CH2C(CH)NH adsorbed on Al/Cu-terminated θ-CuAl2(101) by rev-vdW-DF2 (remark: a pose that displaces a surface atom is lower) → internal N-H bond length of the adsorbate 1.02 Å